Relaxed structures from a DFT study of atomic I adsorbed on Ir(111) precovered with 1.9 (Cp) per nm²

They can include metastable forms and reference structures, such as a clean host or a free molecule. Learned potentials proposed many of the starting structures, and made any amorphous part.

A slab (C15H15IIr150), relaxed in rev-vdW-DF2 with the first 100 atoms held:
181
Lattice="13.643 0 0 -6.8215 11.8152 0 0 0 27.5" pbc="T T F"
Ir 1.364 0.788 6
Ir 4.093 0.788 6
Ir 6.821 0.788 6
Ir 9.55 0.788 6
Ir 12.279 0.788 6
Ir 0 3.151 6
Ir 2.729 3.151 6
Ir 5.457 3.151 6
Ir 8.186 3.151 6
Ir 10.914 3.151 6
Ir -1.364 5.514 6
Ir 1.364 5.514 6
Ir 4.093 5.514 6
Ir 6.822 5.514 6
Ir 9.55 5.514 6
Ir -2.729 7.877 6
Ir 0 7.877 6
Ir 2.729 7.877 6
Ir 5.457 7.877 6
Ir 8.186 7.877 6
Ir -4.093 10.24 6
Ir -1.364 10.24 6
Ir 1.364 10.24 6
Ir 4.093 10.24 6
Ir 6.822 10.24 6
Ir 0 0 8.228
Ir 2.729 0 8.228
Ir 5.457 0 8.228
Ir 8.186 0 8.228
Ir 10.914 0 8.228
Ir -1.364 2.363 8.228
Ir 1.364 2.363 8.228
Ir 4.093 2.363 8.228
Ir 6.822 2.363 8.228
Ir 9.55 2.363 8.228
Ir -2.729 4.726 8.228
Ir 0 4.726 8.228
Ir 2.729 4.726 8.228
Ir 5.457 4.726 8.228
Ir 8.186 4.726 8.228
Ir -4.093 7.089 8.228
Ir -1.364 7.089 8.228
Ir 1.364 7.089 8.228
Ir 4.093 7.089 8.228
Ir 6.821 7.089 8.228
Ir -5.457 9.452 8.228
Ir -2.729 9.452 8.228
Ir 0 9.452 8.228
Ir 2.729 9.452 8.228
Ir 5.457 9.452 8.228
Ir 0 1.575 10.456
Ir 2.729 1.575 10.456
Ir 5.457 1.575 10.456
Ir 8.186 1.575 10.456
Ir 10.914 1.575 10.456
Ir -1.364 3.938 10.456
Ir 1.364 3.938 10.456
Ir 4.093 3.938 10.456
Ir 6.822 3.938 10.456
Ir 9.55 3.938 10.456
Ir -2.729 6.301 10.456
Ir 0 6.301 10.456
Ir 2.729 6.301 10.456
Ir 5.457 6.301 10.456
Ir 8.186 6.301 10.456
Ir -4.093 8.665 10.456
Ir -1.364 8.665 10.456
Ir 1.364 8.665 10.456
Ir 4.093 8.665 10.456
Ir 6.821 8.665 10.456
Ir -5.457 11.027 10.456
Ir -2.729 11.027 10.456
Ir 0 11.027 10.456
Ir 2.729 11.027 10.456
Ir 5.457 11.027 10.456
Ir 1.364 0.788 12.684
Ir 4.093 0.788 12.684
Ir 6.821 0.788 12.684
Ir 9.55 0.788 12.684
Ir 12.279 0.788 12.684
Ir 0 3.151 12.684
Ir 2.729 3.151 12.684
Ir 5.457 3.151 12.684
Ir 8.186 3.151 12.684
Ir 10.914 3.151 12.684
Ir -1.364 5.514 12.684
Ir 1.364 5.514 12.684
Ir 4.093 5.514 12.684
Ir 6.822 5.514 12.684
Ir 9.55 5.514 12.684
Ir -2.729 7.877 12.684
Ir 0 7.877 12.684
Ir 2.729 7.877 12.684
Ir 5.457 7.877 12.684
Ir 8.186 7.877 12.684
Ir -4.093 10.24 12.684
Ir -1.364 10.24 12.684
Ir 1.364 10.24 12.684
Ir 4.093 10.24 12.684
Ir 6.822 10.24 12.684
Ir 5.465 0.009 14.911
Ir 8.18 0.013 14.941
Ir 10.931 -0.001 14.91
Ir -1.361 2.376 14.902
Ir 1.366 2.379 14.906
Ir 4.102 2.368 14.896
Ir 6.829 2.369 14.913
Ir 9.538 2.358 14.904
Ir -2.719 4.709 14.913
Ir 0.002 4.722 14.907
Ir 2.719 4.714 14.914
Ir 5.47 4.728 14.912
Ir 8.172 4.717 14.904
Ir -4.093 7.088 14.885
Ir -1.354 7.094 14.918
Ir 1.367 7.082 14.895
Ir 4.093 7.096 14.9
Ir 6.824 7.103 14.905
Ir 2.737 9.45 14.902
Ir 8.169 9.447 14.9
Ir -2.724 9.455 14.897
Ir 0 9.452 14.899
Ir 5.46 9.455 14.91
Ir -4.078 11.809 14.918
Ir 6.807 11.812 14.906
Ir 0 1.563 17.046
Ir 9.565 3.953 17.048
Ir -2.766 6.31 17.049
Ir 5.458 6.295 17.048
Ir -5.44 11.05 17.041
Ir 2.738 1.574 17.066
Ir 5.445 1.585 17.145
Ir 10.918 1.575 17.06
Ir 4.081 3.948 17.053
Ir 0.013 6.317 17.132
Ir 2.751 6.314 17.056
Ir 8.199 6.319 17.064
Ir -4.109 8.638 17.06
Ir -1.373 8.615 17.094
Ir 1.384 8.651 17.067
Ir 0.041 11.014 17.075
Ir 2.725 11.033 17.056
Ir -2.781 11.05 17.111
Ir 4.069 8.652 17.158
Ir 8.208 1.563 17.297
Ir -1.388 3.934 17.27
Ir 1.393 3.934 17.284
Ir 6.814 3.978 17.265
Ir 6.838 8.648 17.281
Ir 5.45 11.055 17.282
C 5.968 1.891 19.198
C 0.002 5.755 19.188
C 4.586 8.948 19.202
C 7.366 1.353 19.295
C 8.303 2.443 19.318
C 6.132 3.376 19.268
C -0.749 3.479 19.315
C 0.741 3.475 19.321
C 7.53 3.714 19.306
C -1.186 4.849 19.267
C 1.184 4.843 19.279
C 5.966 8.376 19.282
C 6.933 9.44 19.32
C 4.782 10.43 19.281
C 6.189 10.732 19.319
I -1.485 10.086 19.364
H 7.575 0.377 19.73
H 5.341 4.02 19.656
H 7.931 4.634 19.735
H -2.141 5.197 19.664
H 2.14 5.185 19.68
H 6.148 7.378 19.684
H 4.01 11.085 19.689
H 5.202 1.441 19.842
H 9.299 2.383 19.758
H -1.324 2.666 19.762
H 1.312 2.657 19.762
H 0.001 6.652 19.819
H 3.814 8.505 19.845
H 7.929 9.353 19.755
H 6.616 11.633 19.761

A slab (C15H15IIr150), relaxed in rev-vdW-DF2 with the first 100 atoms held:
181
Lattice="13.643 0 0 -6.8215 11.8152 0 0 0 27.5" pbc="T T F"
Ir 1.364 0.788 6
Ir 4.093 0.788 6
Ir 6.821 0.788 6
Ir 9.55 0.788 6
Ir 12.279 0.788 6
Ir 0 3.151 6
Ir 2.729 3.151 6
Ir 5.457 3.151 6
Ir 8.186 3.151 6
Ir 10.914 3.151 6
Ir -1.364 5.514 6
Ir 1.364 5.514 6
Ir 4.093 5.514 6
Ir 6.822 5.514 6
Ir 9.55 5.514 6
Ir -2.729 7.877 6
Ir 0 7.877 6
Ir 2.729 7.877 6
Ir 5.457 7.877 6
Ir 8.186 7.877 6
Ir -4.093 10.24 6
Ir -1.364 10.24 6
Ir 1.364 10.24 6
Ir 4.093 10.24 6
Ir 6.822 10.24 6
Ir 0 0 8.228
Ir 2.729 0 8.228
Ir 5.457 0 8.228
Ir 8.186 0 8.228
Ir 10.914 0 8.228
Ir -1.364 2.363 8.228
Ir 1.364 2.363 8.228
Ir 4.093 2.363 8.228
Ir 6.822 2.363 8.228
Ir 9.55 2.363 8.228
Ir -2.729 4.726 8.228
Ir 0 4.726 8.228
Ir 2.729 4.726 8.228
Ir 5.457 4.726 8.228
Ir 8.186 4.726 8.228
Ir -4.093 7.089 8.228
Ir -1.364 7.089 8.228
Ir 1.364 7.089 8.228
Ir 4.093 7.089 8.228
Ir 6.821 7.089 8.228
Ir -5.457 9.452 8.228
Ir -2.729 9.452 8.228
Ir 0 9.452 8.228
Ir 2.729 9.452 8.228
Ir 5.457 9.452 8.228
Ir 0 1.575 10.456
Ir 2.729 1.575 10.456
Ir 5.457 1.575 10.456
Ir 8.186 1.575 10.456
Ir 10.914 1.575 10.456
Ir -1.364 3.938 10.456
Ir 1.364 3.938 10.456
Ir 4.093 3.938 10.456
Ir 6.822 3.938 10.456
Ir 9.55 3.938 10.456
Ir -2.729 6.301 10.456
Ir 0 6.301 10.456
Ir 2.729 6.301 10.456
Ir 5.457 6.301 10.456
Ir 8.186 6.301 10.456
Ir -4.093 8.665 10.456
Ir -1.364 8.665 10.456
Ir 1.364 8.665 10.456
Ir 4.093 8.665 10.456
Ir 6.821 8.665 10.456
Ir -5.457 11.027 10.456
Ir -2.729 11.027 10.456
Ir 0 11.027 10.456
Ir 2.729 11.027 10.456
Ir 5.457 11.027 10.456
Ir 1.364 0.788 12.684
Ir 4.093 0.788 12.684
Ir 6.821 0.788 12.684
Ir 9.55 0.788 12.684
Ir 12.279 0.788 12.684
Ir 0 3.151 12.684
Ir 2.729 3.151 12.684
Ir 5.457 3.151 12.684
Ir 8.186 3.151 12.684
Ir 10.914 3.151 12.684
Ir -1.364 5.514 12.684
Ir 1.364 5.514 12.684
Ir 4.093 5.514 12.684
Ir 6.822 5.514 12.684
Ir 9.55 5.514 12.684
Ir -2.729 7.877 12.684
Ir 0 7.877 12.684
Ir 2.729 7.877 12.684
Ir 5.457 7.877 12.684
Ir 8.186 7.877 12.684
Ir -4.093 10.24 12.684
Ir -1.364 10.24 12.684
Ir 1.364 10.24 12.684
Ir 4.093 10.24 12.684
Ir 6.822 10.24 12.684
Ir 2.728 0.005 14.912
Ir 1.391 2.35 14.908
Ir -1.363 2.376 14.918
Ir 4.09 2.365 14.927
Ir 6.825 2.368 14.927
Ir 9.536 2.355 14.897
Ir 0.001 4.723 14.894
Ir 2.744 4.714 14.897
Ir 5.46 4.724 14.912
Ir 8.163 4.711 14.906
Ir 10.912 4.726 14.894
Ir -4.085 7.083 14.918
Ir -1.363 7.091 14.894
Ir 1.353 7.085 14.918
Ir 4.11 7.083 14.91
Ir 6.81 7.079 14.9
Ir -5.459 9.469 14.908
Ir -2.725 9.469 14.896
Ir 0 9.479 14.905
Ir 2.725 9.469 14.902
Ir 5.459 9.451 14.877
Ir -6.805 11.809 14.902
Ir -1.365 11.809 14.929
Ir 1.36 11.814 14.913
Ir 4.078 11.804 14.909
Ir -0.022 1.583 17.043
Ir 5.458 1.575 17.032
Ir 2.71 6.319 17.049
Ir 8.203 6.317 17.045
Ir 1.371 8.64 17.046
Ir 8.206 1.586 17.142
Ir 10.942 1.581 17.053
Ir -1.368 3.887 17.105
Ir 1.377 3.945 17.06
Ir 9.546 3.926 17.062
Ir 4.073 3.955 17.146
Ir -2.776 6.329 17.105
Ir 0.046 6.328 17.105
Ir -4.098 8.641 17.051
Ir -1.379 8.674 17.062
Ir 4.112 8.677 17.061
Ir 6.8 8.677 17.066
Ir -2.735 11.002 17.144
Ir 5.456 11.006 17.061
Ir 2.717 1.591 17.282
Ir 6.838 3.941 17.28
Ir 5.444 6.349 17.283
Ir -5.495 10.998 17.283
Ir -0.009 11.013 17.277
Ir 2.772 11.016 17.282
C 8.217 0.996 19.195
C 4.578 4.261 19.197
C -3.252 11.29 19.196
C 7.033 0.083 19.27
C 9.402 0.087 19.279
C 3.372 0.957 19.272
C 1.965 1.26 19.314
C 5.96 3.689 19.273
C 6.927 4.753 19.314
I -1.361 5.513 19.322
C 4.776 5.742 19.28
C 6.182 6.043 19.318
C 0.653 10.529 19.312
C 2.143 10.533 19.317
C -4.632 10.719 19.279
C -5.599 11.783 19.318
H 6.085 0.41 19.698
H 10.358 0.432 19.678
H 4.13 1.612 19.701
H 6.147 2.703 19.698
H 4.002 6.398 19.68
H -4.811 9.719 19.677
H 8.226 1.878 19.848
H 1.541 2.163 19.756
H 7.921 4.668 19.755
H 6.607 6.949 19.752
H 0.083 9.71 19.753
H 2.717 9.714 19.751
H -2.493 10.84 19.848
H -6.595 11.696 19.754
H 3.809 3.829 19.85

A slab (C15H15IIr150), relaxed in rev-vdW-DF2 with the first 100 atoms held:
181
Lattice="13.643 0 0 -6.8215 11.8152 0 0 0 27.5" pbc="T T F"
Ir 1.364 0.788 6
Ir 4.093 0.788 6
Ir 6.821 0.788 6
Ir 9.55 0.788 6
Ir 12.279 0.788 6
Ir 0 3.151 6
Ir 2.729 3.151 6
Ir 5.457 3.151 6
Ir 8.186 3.151 6
Ir 10.914 3.151 6
Ir -1.364 5.514 6
Ir 1.364 5.514 6
Ir 4.093 5.514 6
Ir 6.822 5.514 6
Ir 9.55 5.514 6
Ir -2.729 7.877 6
Ir 0 7.877 6
Ir 2.729 7.877 6
Ir 5.457 7.877 6
Ir 8.186 7.877 6
Ir -4.093 10.24 6
Ir -1.364 10.24 6
Ir 1.364 10.24 6
Ir 4.093 10.24 6
Ir 6.822 10.24 6
Ir 0 0 8.228
Ir 2.729 0 8.228
Ir 5.457 0 8.228
Ir 8.186 0 8.228
Ir 10.914 0 8.228
Ir -1.364 2.363 8.228
Ir 1.364 2.363 8.228
Ir 4.093 2.363 8.228
Ir 6.822 2.363 8.228
Ir 9.55 2.363 8.228
Ir -2.729 4.726 8.228
Ir 0 4.726 8.228
Ir 2.729 4.726 8.228
Ir 5.457 4.726 8.228
Ir 8.186 4.726 8.228
Ir -4.093 7.089 8.228
Ir -1.364 7.089 8.228
Ir 1.364 7.089 8.228
Ir 4.093 7.089 8.228
Ir 6.821 7.089 8.228
Ir -5.457 9.452 8.228
Ir -2.729 9.452 8.228
Ir 0 9.452 8.228
Ir 2.729 9.452 8.228
Ir 5.457 9.452 8.228
Ir 0 1.575 10.456
Ir 2.729 1.575 10.456
Ir 5.457 1.575 10.456
Ir 8.186 1.575 10.456
Ir 10.914 1.575 10.456
Ir -1.364 3.938 10.456
Ir 1.364 3.938 10.456
Ir 4.093 3.938 10.456
Ir 6.822 3.938 10.456
Ir 9.55 3.938 10.456
Ir -2.729 6.301 10.456
Ir 0 6.301 10.456
Ir 2.729 6.301 10.456
Ir 5.457 6.301 10.456
Ir 8.186 6.301 10.456
Ir -4.093 8.665 10.456
Ir -1.364 8.665 10.456
Ir 1.364 8.665 10.456
Ir 4.093 8.665 10.456
Ir 6.821 8.665 10.456
Ir -5.457 11.027 10.456
Ir -2.729 11.027 10.456
Ir 0 11.027 10.456
Ir 2.729 11.027 10.456
Ir 5.457 11.027 10.456
Ir 1.364 0.788 12.684
Ir 4.093 0.788 12.684
Ir 6.821 0.788 12.684
Ir 9.55 0.788 12.684
Ir 12.279 0.788 12.684
Ir 0 3.151 12.684
Ir 2.729 3.151 12.684
Ir 5.457 3.151 12.684
Ir 8.186 3.151 12.684
Ir 10.914 3.151 12.684
Ir -1.364 5.514 12.684
Ir 1.364 5.514 12.684
Ir 4.093 5.514 12.684
Ir 6.822 5.514 12.684
Ir 9.55 5.514 12.684
Ir -2.729 7.877 12.684
Ir 0 7.877 12.684
Ir 2.729 7.877 12.684
Ir 5.457 7.877 12.684
Ir 8.186 7.877 12.684
Ir -4.093 10.24 12.684
Ir -1.364 10.24 12.684
Ir 1.364 10.24 12.684
Ir 4.093 10.24 12.684
Ir 6.822 10.24 12.684
Ir 0.004 0 14.892
Ir 2.733 0.003 14.89
Ir 5.464 0.013 14.903
Ir 8.182 0.014 14.903
Ir 4.098 2.348 14.938
Ir -1.35 2.361 14.916
Ir 1.367 2.367 14.899
Ir 6.821 2.361 14.911
Ir 9.536 2.353 14.911
Ir -2.736 4.743 14.912
Ir 0.002 4.74 14.895
Ir 2.735 4.738 14.898
Ir 5.467 4.735 14.929
Ir 8.18 4.721 14.896
Ir -4.082 7.077 14.904
Ir -1.368 7.093 14.91
Ir 1.366 7.086 14.915
Ir 4.093 7.09 14.913
Ir 6.805 7.075 14.904
Ir -2.707 9.441 14.905
Ir -0.012 9.45 14.917
Ir 2.74 9.444 14.913
Ir 5.44 9.437 14.902
Ir -5.457 9.463 14.921
Ir 4.088 11.812 14.88
Ir 4.064 3.933 17.041
Ir -4.118 8.671 17.045
Ir 1.365 8.705 17.037
Ir 6.845 8.669 17.044
Ir 0.002 11.015 17.049
Ir -0.052 1.602 17.111
Ir 2.749 1.594 17.094
Ir 10.922 1.563 17.069
Ir -1.366 3.918 17.052
Ir 6.842 3.949 17.141
Ir 9.564 3.944 17.055
Ir 1.354 3.96 17.066
Ir 0.005 6.285 17.141
Ir 2.714 6.289 17.146
Ir 8.186 6.291 17.061
Ir -5.461 10.976 17.102
Ir -2.729 11.022 17.057
Ir 2.751 11.043 17.064
Ir 5.434 11.039 17.061
Ir 5.441 1.566 17.278
Ir 8.224 1.568 17.285
Ir -2.756 6.282 17.28
Ir 5.472 6.297 17.279
Ir -1.36 8.69 17.279
Ir 4.08 8.705 17.279
C 6.832 3.361 19.195
C -0.494 6.581 19.192
C 3.209 6.611 19.193
I 1.361 0.78 19.337
C 6.097 1.078 19.315
C 7.586 1.085 19.32
C 5.648 2.444 19.273
C 8.02 2.455 19.28
C -1.875 6.01 19.276
C 4.589 6.04 19.273
C -2.84 7.077 19.316
C 5.557 7.104 19.315
C -0.688 8.063 19.274
C 3.407 8.093 19.274
C -2.094 8.367 19.314
C 4.814 8.395 19.315
H 4.688 2.764 19.684
H 8.974 2.8 19.682
H -2.053 5.012 19.678
H 4.761 5.049 19.691
H 0.081 8.719 19.686
H 2.641 8.754 19.683
H 5.525 0.26 19.756
H 8.165 0.27 19.757
H 6.839 4.244 19.847
H 0.269 6.13 19.837
H 2.449 6.163 19.846
H -3.832 6.993 19.76
H 6.55 7.018 19.759
H -2.518 9.269 19.759
H 5.237 9.3 19.751

A slab (C15H15IIr150), relaxed in rev-vdW-DF2 with the first 100 atoms held:
181
Lattice="13.643 0 0 -6.8215 11.8152 0 0 0 27.5" pbc="T T F"
Ir 1.364 0.788 6
Ir 4.093 0.788 6
Ir 6.821 0.788 6
Ir 9.55 0.788 6
Ir 12.279 0.788 6
Ir 0 3.151 6
Ir 2.729 3.151 6
Ir 5.457 3.151 6
Ir 8.186 3.151 6
Ir 10.914 3.151 6
Ir -1.364 5.514 6
Ir 1.364 5.514 6
Ir 4.093 5.514 6
Ir 6.822 5.514 6
Ir 9.55 5.514 6
Ir -2.729 7.877 6
Ir 0 7.877 6
Ir 2.729 7.877 6
Ir 5.457 7.877 6
Ir 8.186 7.877 6
Ir -4.093 10.24 6
Ir -1.364 10.24 6
Ir 1.364 10.24 6
Ir 4.093 10.24 6
Ir 6.822 10.24 6
Ir 0 0 8.228
Ir 2.729 0 8.228
Ir 5.457 0 8.228
Ir 8.186 0 8.228
Ir 10.914 0 8.228
Ir -1.364 2.363 8.228
Ir 1.364 2.363 8.228
Ir 4.093 2.363 8.228
Ir 6.822 2.363 8.228
Ir 9.55 2.363 8.228
Ir -2.729 4.726 8.228
Ir 0 4.726 8.228
Ir 2.729 4.726 8.228
Ir 5.457 4.726 8.228
Ir 8.186 4.726 8.228
Ir -4.093 7.089 8.228
Ir -1.364 7.089 8.228
Ir 1.364 7.089 8.228
Ir 4.093 7.089 8.228
Ir 6.821 7.089 8.228
Ir -5.457 9.452 8.228
Ir -2.729 9.452 8.228
Ir 0 9.452 8.228
Ir 2.729 9.452 8.228
Ir 5.457 9.452 8.228
Ir 0 1.575 10.456
Ir 2.729 1.575 10.456
Ir 5.457 1.575 10.456
Ir 8.186 1.575 10.456
Ir 10.914 1.575 10.456
Ir -1.364 3.938 10.456
Ir 1.364 3.938 10.456
Ir 4.093 3.938 10.456
Ir 6.822 3.938 10.456
Ir 9.55 3.938 10.456
Ir -2.729 6.301 10.456
Ir 0 6.301 10.456
Ir 2.729 6.301 10.456
Ir 5.457 6.301 10.456
Ir 8.186 6.301 10.456
Ir -4.093 8.665 10.456
Ir -1.364 8.665 10.456
Ir 1.364 8.665 10.456
Ir 4.093 8.665 10.456
Ir 6.821 8.665 10.456
Ir -5.457 11.027 10.456
Ir -2.729 11.027 10.456
Ir 0 11.027 10.456
Ir 2.729 11.027 10.456
Ir 5.457 11.027 10.456
Ir 1.364 0.788 12.684
Ir 4.093 0.788 12.684
Ir 6.821 0.788 12.684
Ir 9.55 0.788 12.684
Ir 12.279 0.788 12.684
Ir 0 3.151 12.684
Ir 2.729 3.151 12.684
Ir 5.457 3.151 12.684
Ir 8.186 3.151 12.684
Ir 10.914 3.151 12.684
Ir -1.364 5.514 12.684
Ir 1.364 5.514 12.684
Ir 4.093 5.514 12.684
Ir 6.822 5.514 12.684
Ir 9.55 5.514 12.684
Ir -2.729 7.877 12.684
Ir 0 7.877 12.684
Ir 2.729 7.877 12.684
Ir 5.457 7.877 12.684
Ir 8.186 7.877 12.684
Ir -4.093 10.24 12.684
Ir -1.364 10.24 12.684
Ir 1.364 10.24 12.684
Ir 4.093 10.24 12.684
Ir 6.822 10.24 12.684
Ir 2.738 0.017 14.912
Ir 10.915 -0.001 14.899
Ir 13.637 0.005 14.917
Ir -1.359 2.366 14.893
Ir 1.369 2.367 14.907
Ir 4.079 2.356 14.905
Ir 6.824 2.367 14.898
Ir 9.554 2.381 14.915
Ir 0.016 4.726 14.916
Ir 2.715 4.72 14.905
Ir 5.462 4.72 14.9
Ir 8.19 4.727 14.909
Ir 10.902 4.718 14.906
Ir -1.372 7.099 14.915
Ir 1.361 7.094 14.895
Ir 4.092 7.106 14.916
Ir 6.841 7.082 14.91
Ir 9.545 7.078 14.899
Ir -2.714 9.443 14.904
Ir -5.455 9.45 14.886
Ir -0.008 9.456 14.911
Ir 2.72 9.451 14.912
Ir 5.453 9.456 14.896
Ir -1.352 11.809 14.904
Ir 1.357 11.804 14.943
Ir -1.376 3.943 17.049
Ir 4.115 3.953 17.046
Ir -2.722 6.305 17.045
Ir 5.432 6.306 17.049
Ir -2.749 11.036 17.045
Ir -0.013 1.578 17.135
Ir 5.462 1.586 17.059
Ir 8.181 1.57 17.063
Ir 10.925 1.596 17.063
Ir -0.003 6.287 17.054
Ir 2.73 6.311 17.072
Ir 4.095 8.612 17.107
Ir -4.114 8.673 17.059
Ir 1.359 8.65 17.146
Ir 6.849 8.668 17.067
Ir -5.444 10.987 17.051
Ir 2.723 11.065 17.073
Ir 5.499 11.051 17.099
Ir 6.792 3.926 17.152
Ir 2.747 1.557 17.272
Ir 9.564 3.92 17.286
Ir 1.355 3.971 17.279
Ir 8.171 6.326 17.276
Ir -1.395 8.638 17.266
Ir -0.002 11.055 17.291
C 0.479 1.853 19.19
C 7.303 4.221 19.198
C 0.831 8.953 19.198
C 1.857 1.275 19.27
C 2.826 2.337 19.313
C 0.68 3.333 19.277
C 2.086 3.631 19.316
C 8.685 3.653 19.282
C 9.647 4.721 19.322
C 7.494 5.704 19.276
C 8.899 6.01 19.319
C -0.538 8.355 19.269
C -1.528 9.399 19.304
C 0.602 10.432 19.291
C -0.81 10.703 19.313
I 4.298 10.201 19.37
H 2.031 0.274 19.666
H 8.87 2.656 19.686
H -0.09 3.991 19.683
H 6.719 6.36 19.674
H -0.702 7.35 19.662
H -2.525 9.292 19.735
H 1.344 11.101 19.726
H -0.297 1.405 19.822
H 3.819 2.248 19.757
H 6.535 3.778 19.843
H 2.513 4.534 19.756
H 10.641 4.638 19.764
H 9.315 6.917 19.759
H 1.604 8.514 19.84
H -1.252 11.598 19.752

A slab (C15H15Ir150), relaxed in rev-vdW-DF2 with the first 100 atoms held:
180
Lattice="13.643 0 0 -6.8215 11.8152 0 0 0 27.5" pbc="T T F"
Ir 1.364 0.788 6
Ir 4.093 0.788 6
Ir 6.821 0.788 6
Ir 9.55 0.788 6
Ir 12.279 0.788 6
Ir 0 3.151 6
Ir 2.729 3.151 6
Ir 5.457 3.151 6
Ir 8.186 3.151 6
Ir 10.914 3.151 6
Ir -1.364 5.514 6
Ir 1.364 5.514 6
Ir 4.093 5.514 6
Ir 6.822 5.514 6
Ir 9.55 5.514 6
Ir -2.729 7.877 6
Ir 0 7.877 6
Ir 2.729 7.877 6
Ir 5.457 7.877 6
Ir 8.186 7.877 6
Ir -4.093 10.24 6
Ir -1.364 10.24 6
Ir 1.364 10.24 6
Ir 4.093 10.24 6
Ir 6.822 10.24 6
Ir 0 0 8.228
Ir 2.729 0 8.228
Ir 5.457 0 8.228
Ir 8.186 0 8.228
Ir 10.914 0 8.228
Ir -1.364 2.363 8.228
Ir 1.364 2.363 8.228
Ir 4.093 2.363 8.228
Ir 6.822 2.363 8.228
Ir 9.55 2.363 8.228
Ir -2.729 4.726 8.228
Ir 0 4.726 8.228
Ir 2.729 4.726 8.228
Ir 5.457 4.726 8.228
Ir 8.186 4.726 8.228
Ir -4.093 7.089 8.228
Ir -1.364 7.089 8.228
Ir 1.364 7.089 8.228
Ir 4.093 7.089 8.228
Ir 6.821 7.089 8.228
Ir -5.457 9.452 8.228
Ir -2.729 9.452 8.228
Ir 0 9.452 8.228
Ir 2.729 9.452 8.228
Ir 5.457 9.452 8.228
Ir 0 1.575 10.456
Ir 2.729 1.575 10.456
Ir 5.457 1.575 10.456
Ir 8.186 1.575 10.456
Ir 10.914 1.575 10.456
Ir -1.364 3.938 10.456
Ir 1.364 3.938 10.456
Ir 4.093 3.938 10.456
Ir 6.822 3.938 10.456
Ir 9.55 3.938 10.456
Ir -2.729 6.301 10.456
Ir 0 6.301 10.456
Ir 2.729 6.301 10.456
Ir 5.457 6.301 10.456
Ir 8.186 6.301 10.456
Ir -4.093 8.665 10.456
Ir -1.364 8.665 10.456
Ir 1.364 8.665 10.456
Ir 4.093 8.665 10.456
Ir 6.821 8.665 10.456
Ir -5.457 11.027 10.456
Ir -2.729 11.027 10.456
Ir 0 11.027 10.456
Ir 2.729 11.027 10.456
Ir 5.457 11.027 10.456
Ir 1.364 0.788 12.684
Ir 4.093 0.788 12.684
Ir 6.821 0.788 12.684
Ir 9.55 0.788 12.684
Ir 12.279 0.788 12.684
Ir 0 3.151 12.684
Ir 2.729 3.151 12.684
Ir 5.457 3.151 12.684
Ir 8.186 3.151 12.684
Ir 10.914 3.151 12.684
Ir -1.364 5.514 12.684
Ir 1.364 5.514 12.684
Ir 4.093 5.514 12.684
Ir 6.822 5.514 12.684
Ir 9.55 5.514 12.684
Ir -2.729 7.877 12.684
Ir 0 7.877 12.684
Ir 2.729 7.877 12.684
Ir 5.457 7.877 12.684
Ir 8.186 7.877 12.684
Ir -4.093 10.24 12.684
Ir -1.364 10.24 12.684
Ir 1.364 10.24 12.684
Ir 4.093 10.24 12.684
Ir 6.822 10.24 12.684
Ir 2.728 0.003 14.915
Ir 1.392 2.35 14.91
Ir -1.362 2.358 14.899
Ir 4.09 2.365 14.929
Ir 6.826 2.368 14.929
Ir 9.536 2.355 14.9
Ir 0.006 4.72 14.89
Ir 2.745 4.714 14.9
Ir 5.46 4.725 14.915
Ir 8.164 4.71 14.909
Ir 10.908 4.724 14.888
Ir -1.363 7.095 14.888
Ir 1.367 7.094 14.899
Ir 4.109 7.082 14.915
Ir 6.811 7.077 14.905
Ir 9.543 7.091 14.898
Ir -5.457 9.468 14.913
Ir -2.725 9.47 14.9
Ir 0 9.479 14.908
Ir 2.724 9.468 14.908
Ir 5.459 9.451 14.881
Ir -6.805 11.81 14.907
Ir -1.365 11.808 14.932
Ir 1.362 11.814 14.916
Ir 4.079 11.805 14.914
Ir -0.029 1.602 17.045
Ir 5.458 1.575 17.033
Ir 8.223 6.316 17.047
Ir 1.356 8.623 17.048
Ir 8.21 1.589 17.14
Ir 10.95 1.602 17.055
Ir -1.367 3.948 17.078
Ir 9.579 3.945 17.069
Ir 1.346 3.962 17.065
Ir 4.069 3.955 17.145
Ir -2.724 6.299 17.076
Ir -0.007 6.296 17.078
Ir 2.69 6.316 17.052
Ir -4.087 8.624 17.055
Ir -1.377 8.636 17.068
Ir 4.11 8.676 17.064
Ir 6.804 8.675 17.069
Ir -2.734 10.997 17.143
Ir 5.455 11.009 17.064
Ir 2.714 1.592 17.275
Ir 6.841 3.943 17.273
Ir 5.443 6.346 17.274
Ir -5.492 10.999 17.274
Ir -0.009 11.008 17.269
Ir 2.772 11.017 17.276
C 8.219 0.997 19.191
C 4.578 4.261 19.195
C -3.252 11.288 19.193
C 7.034 0.084 19.265
C 9.403 0.088 19.275
C 3.373 0.955 19.269
C 1.967 1.259 19.309
C 5.96 3.689 19.269
C 6.926 4.754 19.31
C 4.775 5.741 19.276
C 6.18 6.042 19.314
C 0.654 10.53 19.307
C 2.143 10.535 19.314
C -4.632 10.718 19.275
C -5.597 11.783 19.314
H 6.086 0.411 19.691
H 10.358 0.433 19.674
H 4.132 1.611 19.697
H 6.148 2.703 19.694
H 7.922 4.668 19.748
H 4 6.397 19.674
H 6.605 6.949 19.745
H -4.812 9.718 19.672
H 0.083 9.711 19.747
H 2.717 9.715 19.747
H -6.594 11.696 19.747
H 8.23 1.879 19.844
H 1.544 2.163 19.751
H 3.808 3.83 19.848
H -2.493 10.834 19.845
